Simulation summary

rigid-ion Morse (force field) predicts that ilmenite-type MgGeO3 has a lowest optical phonon at the zone centre (negative if imaginary) of 201.8 cm⁻¹.
DFT (PBEsol) gives chromium gallium nitride (Cr3GaN) in Pm-3m (on the lattice of Co3GaN) a density of states within about 0.2 eV of the Fermi level of 0.909 states/eV per atom and a largest spin moment on one atom of 0.000 μB.
LAK gives the Co-Pt compound CoPt in Pm-3m (remark: without LO-TO splitting) a highest zone-center phonon of 161 cm⁻¹.
DFT (r2SCAN) predicts that copper tin phosphide (Cu4SnP4) in P-43m has a formation energy of 0.09 eV per atom.
hybrid DFT (HSE06) gives tin hafnium titanium oxide (Sn2HfTiO6) in Amm2 (on the lattice of Pb2HfTiO6) a calculated smallest direct gap of 3.038 eV.
DFT (PBEsol) predicts that LiBaLaTeO6 in F-43m (at 16 GPa) has a volume of 11.3 Å³ per atom.
DFT (PBE) predicts that CdHgZn2Se4 in P3m1 (+1% biaxial strain in the (11-20) plane) has a strain normal to the (11-20) plane of -0.932 %.
DFT (PBEsol) gives SnTiSi2O8 in I-4m2 (remark: without LO-TO splitting) a highest zone-center phonon of 1027 cm⁻¹.
PET-OMat-S (machine-learned potential) gives In6AlAs5Sb2 in Cm (-0.5% uniaxial strain along [010]) a volume of 30.4 Å³ per atom.
DFT (PBE) gives NaCl-type NaI (-4.5% uniaxial strain along [111]) a lowest optical phonon at the zone centre (negative if imaginary) of 102.6 cm⁻¹.
DFT (r2SCAN) predicts that calcium tin lead oxide (Ca2SnPbO6) in Fm-3m (on the lattice of Sr2SnPbO6) has a mean distance to the nearest neighbour of 2.221 Å and a mean distance from the Ca site to its 12 nearest neighbours of 2.935 Å.
DFT (PBEsol) gives indium gallium phosphide (InGa5P6) in Cm a density of 4.295 g/cm³, a mean distance to the nearest neighbour of 2.364 Å, a lattice constant a of 14.48 Å, a lattice constant b of 3.880 Å, a lattice constant c of 9.288 Å and a β of the conventional cell of 105.8 °.
DFT (PBE) gives tantalum niobium boride (TaNbB2) in R-3m (on the lattice of TaNbC2) a density of states within about 0.2 eV of the Fermi level of 0.186 states/eV per atom, a mean Fermi velocity of 6.428 10⁵ m/s, a Drude plasma energy (mean over directions) of 4.581 eV, a Drude plasma energy (in the basal plane) of 4.591 eV, a Drude plasma energy (along c) of 4.561 eV and a resistivity times mean free path, ρλ (mean over directions) of 17.63 10⁻¹⁶ Ω m².
DFT (PBEsol) gives CdZnTe2 in P-4m2 an electron effective mass of 0.07 electron masses.
MACE-MPA-0 (machine-learned potential) predicts that GeSiO4 in P6_3 (-0.5% biaxial strain in the (0001) plane) has a volume of 17.0 Å³ per atom.
DFT (PBEsol) gives gallium aluminum nitride (GaAlN2) in P3m1 (P3m1 order with 38% unlike pairs) an energy relative to the P3m1 order with 25% unlike pairs of 0.714 meV/atom.